DFT results

- HI/NiAl(110), clean surface, coverage 1.08 per nm², intact: r2SCAN+rVV10 (remark: at best metastable, as a reacted form is lower in r2SCAN+rVV10) shortest adsorbate–surface H–Ni distance 1.82 angstrom, maximum adsorption-induced I–H bond length change 0.134 angstrom
- SiH3(NiPr2) on unpassivated NiSi(010) in Pnma notation (short axis = b), coverage 0.89 per nm², intact: vdW-DF2 (remark: the thin slab distorts; the surface is metastable, as it has a lower form) shortest adsorbate–surface H–Ni distance 1.83 angstrom